With DFT-PBEsol, we obtain for a single Ru adatom on the Cu(100) surface alloy with 25 at.% Ge in the outermost layer (remark: not checked against measurements; a lower route may have been missed; the adatom is metastable, as it's lower once it enters or rearranges the surface; functionals disagree on its spin; the added element's arrangement is assumed) a lowest hopping diffusion barrier of 0.987 eV and an adatom–substrate atom exchange barrier of 0.190 eV.
With r²SCAN molecular dynamics, we obtain for a recoiling Si atom in Si [Fd-3m] (bonded to 4 Si, 144-atom cell at 0 K, kicked along [-1 -0.32 -0.49], 54° from pointing at a bonded neighbour, on a line that passes 0.6 Å from the Si atom 4.5 Å ahead, one trajectory after a recoil of 15.7 eV) a time of maximum E_pot of 89.0 fs, a PKA displacement at the potential energy maximum of 3.85 angstrom and a minimum Si–Si distance reached in the cell of 1.89 angstrom.
With HSE06 on r²SCAN geometries, we obtain for an O atom (bonded to 1 In, 2 Ga and 1 Zn; 1.85 Å from the defect) at interstitial H (charge -1; as a hydroxyl; nearest metals Zn at 2.3 Å, Ga at 2.5 Å, In at 2.7 Å, In at 2.7 Å and In at 2.7 Å) in a-In–Ga–Zn–O with cation ratio In:Ga:Zn = 3:2:1 (remark: such values missed their lab check; a learned potential made the glass; it may ionize in a larger cell; metals trap two of the electrons, and in HSE06 such forms are almost never as stable as charge +1; includes a lasting rearrangement of the glass; the sign means little, as η is near 1) a ¹⁷O C_Q of -2.63 MHz.
Calculations on anatase TiO2 co-doped with 2 La and 1 W on Ti sites per 8 formula units (relaxed to zero stress, lowest-energy configuration sampled, SG P1, axes as in ideal anatase, a ≤ b) with PBEsol on r²SCAN+rVV10 geometries (remark: this method missed its lab check; the anatase cell is probably only metastable; the anatase cell is partly reconstructed) yield an ε∞,aa of 5.28, an ε∞ along b of 5.48 and an optical-frequency dielectric constant for E ∥ c of 4.89.
Calculations on one impact of a neutral 25 eV He atom on bare W(100) slab (target at 0 K, bombarded at normal incidence, line of incidence 0.46 Å from W in the surface plane and 1.80 Å from W 1.5 Å beneath it, depth zero at the highest host atom, negative on the vacuum side) with r²SCAN molecular dynamics (remark: one trajectory, not a mean) yield a projectile kinetic energy at 13 fs of 22.46 eV, a projectile kinetic energy at 16.9 fs of 23.21 eV, a projectile kinetic energy at 20.8 fs of 23.56 eV, a projectile kinetic energy at 22.7 fs of 23.61 eV and a projectile kinetic energy at 26.6 fs of 23.64 eV.
With transition-state theory on r²SCAN-D4//PBE0-D3(BJ), we obtain for the gas-phase reaction Sn(NMe2)4 + H2O → Sn(NMe2)3(OH) + HNMe2 (remark: not checked against measurements; the reactants first form a complex; the barrier from the reactants' complex may be much higher) a log10 of the pseudo-first-order rate constant in s⁻¹ at 100 Pa of co-reactant and 200 °C of 4.5, a log10 of the pseudo-first-order rate constant in s⁻¹ at 100 Pa of co-reactant and 300 °C of 4.2 and a log10 of the pseudo-first-order rate constant in s⁻¹ at 100 Pa of co-reactant and 400 °C of 4.1.
With HSE06 on r²SCAN geometries, we obtain for the inversion boundary (IDB* model) with (10-10) boundary plane in gallium mononitride [P6_3mc, No. 186] (in-plane biaxial strain of −2% (negative = compressive)) (remark: not checked against measurements) a fault energy per unit area of 390 mJ/m².
Calculations on CH4 on the CH3-modified CuAl2(001) slab (θ phase, aluminum termination, initial CH3 surface density 8.2 per nm²) (supercell area of 1.46 nm²) with optB88-vdW//rev-vdW-DF2 (remark: the same calculation in rev-vdW-DF2 missed its lab check on clean surfaces) yield an adsorbate binding energy (negative = attractive) of -0.18 eV and a change in adsorbate binding energy from the clean surface (positive = weakened, negative = strengthened) of -0.02 eV.
Calculations on LuPdIn [P-62m] (r2SCAN structure) with DFT-HSE06 yield a mean Fermi velocity vF of 6.13 ×10⁵ m/s.
With ωB97M-V/SMD//B3LYP-D4 with no outer waters, we obtain for [Ru(SO4)(H2O)5]⁺ in aqueous solution (octahedral, doublet, ligand bound by 1 sulfuryl O; ligand, in any protonation state: sulfate) an intrinsic atomic orbital (IAO) charge of the Ru atom of 1.40 e, a q_IAO(SO4 ligand) of -1.41 e, an IAO charge per coordinated H2O (avg.) of 0.20 e, a maximum hydrogen IAO charge of 0.453 e and an unpaired spin population on the Ru atom of 0.91.
Calculations on the reaction Ni(CF3COO)2* → Ni vacancy + Ni(CF3COO)2(g) at a top Ni atom (originally bonded to 5 Cl) on (10-14) surface of NiCl2 (1.44 nm² supercell) with HSE06-D3(BJ)//r²SCAN+rVV10 (remark: not checked against measurements; another spin state is close in energy) yield an E_des of the etch product of 2.88 eV.
With DFT-r2SCAN, we obtain for the Σ11 (441)/(-2-25)[1-10] asymmetric tilt grain boundary in rock-salt TiN (remark: not checked against measurements) a work of decohesion to relaxed, pristine free surfaces of 3.32 J/m2 and an ideal work of cleavage of the bulk crystal on the GB planes of 5.84 J/m2.
Calculations on the gas-phase reaction Zn(MeCp)2 → Zn(MeCp) + MeCp with a collision-limit estimate on r²SCAN-D4//PBE0-D3(BJ) (remark: not checked against measurements) yield an upper-bound log10 k(p→∞) at 200 °C, with k in s⁻¹ of -5.3, an upper-bound log10 k(p→∞) at 300 °C, with k in s⁻¹ of -0.8 and an upper-bound log10 k(p→∞) at 400 °C, with k in s⁻¹ of 2.3.
With ωB97M-V//r²SCAN+rVV10, we obtain for a full inhibitor layer of trimethoxy(propyl)silane (bound by Si(nPr)(OMe)3 + H* → SiC5H13O2* + CH4O) on β-Si3N4(0001) with 6.0 OH/nm² and 6.0 NH/nm² (1.50 nm² surface unit cell, packing density 2.0 molecules/nm²) (remark: r2SCAN+rVV10 missed its lab check on layers' densities and losses; the slab has a lower form; this layer may not form) an average reaction energy per molecule of -0.99 eV and a reaction energy of putting back the most weakly held molecule of -1.17 eV.
With rev-vdW-DF2, we obtain for Mo(C6H6)/t-MoSi2(112) (Si-terminated) a net adsorbate charge (Bader partitioning of the electron density) of 0.32 e, a ΔΦ (after minus before adsorption) at one adsorbate per 1.24 nm² of -0.87 eV and an upper end of the adsorbate's harmonic vibrational spectrum of 3098 cm^-1.
Calculations on [Co(C6H4O2)(OH)(H2O)]⁻ dissolved in water (distorted tetrahedral, quartet, ligand bound by 2 phenolic O; ligand, in any protonation state: catecholate) with ωB97M-V/SMD//B3LYP-D4 with no outer waters yield an intrinsic atomic orbital (IAO) charge of the Co atom of 1.36 e, an intrinsic atomic orbital charge on the catecholate ligand of -1.67 e, an OH ligand charge (IAO) of -0.78 e, an IAO charge on the water ligand of 0.09 e, a maximum hydrogen IAO charge of 0.436 e and an unpaired spin population on the Co atom of 2.74.